DFT results

amorphous In-Ga-Zn oxide (In:Ga:Zn = 3:2:1), In atom (bonded to 6 O; 3.47 Å from the defect) at interstitial H (charge -1; as H on metal; nearest metals In at 1.8 Å, Ga at 2.4 Å, Ga at 2.9 Å, In at 2.9 Å and Zn at 3.0 Å) by HSE06 on r²SCAN geometries (remark: such values missed their lab check, which had only other elements; a learned potential made the glass; usually not the lowest form at this charge) => ¹¹⁵In quadrupole coupling C_Q (eQV_zz/h) -171 MHz